Computed values

SmRh in Pm-3m, No. 221 / PBEsol / formation enthalpy -0.44 eV per atom